Calculated properties

When the intrinsic stacking fault (ISF) on (111) in indium phosphide (F$\bar{4}$3m, no. 216) (2% biaxial compressive strain in the plane) is calculated with HSE06 on r²SCAN geometries, the electron potential-energy step across the fault, towards the cation face is 0.021 eV.
We ran LDA on r²SCAN geometries on the I2-type BSF on (0001) in indium nitride (P6$_{3}$mc, no. 186) and found that its electron potential-energy step across the fault, towards the cation face is -0.167 eV.
We ran PBEsol on r²SCAN geometries on the (111) CTB in cadmium telluride (F$\bar{4}$3m, no. 216) (rotation twin, 2% biaxial tensile strain in the plane) and found that its electron potential-energy step across the fault, towards the cation face is 0.014 eV.
We ran LDA on r²SCAN geometries on the I3 (T2) fault on the (0001) plane of zinc sulphide (P6$_{3}$mc, no. 186) and found that its electron potential-energy step across the fault, towards the cation face is -0.008 eV.
We ran HSE06 on r²SCAN geometries on the cubic stacking inclusion, four layers thick, on (0001) in gallium phosphide (P6$_{3}$mc, no. 186) (both interfaces combined) and found that its electron potential-energy step across the fault, towards the cation face is -0.004 eV.
We ran HSE06 on r²SCAN geometries on the (111) CTB in gallium arsenide (F$\bar{4}$3m, no. 216) (rotation twin, stretched 3% perpendicular to the twin plane, work against the corresponding constant stress counted) and found that its electron potential-energy step across the fault, towards the cation face is 0.001 eV.
We ran PBEsol on r²SCAN geometries on the (5,2) stacking fault on (0001) in silicon carbide (P6$_{3}$mc, no. 186) (polytype 4H (Ramsdell), Zhdanov stacking sequence running towards the Si face) and found that its electron potential-energy step across the fault, towards the cation face is -0.188 eV.
We ran HSE06 on r²SCAN geometries on the extrinsic (extra-plane) stacking fault on (111) in indium antimonide (F$\bar{4}$3m, no. 216) (remark: the cell has little or no gap) and found that its electron potential-energy step across the fault, towards the cation face is 0.002 eV.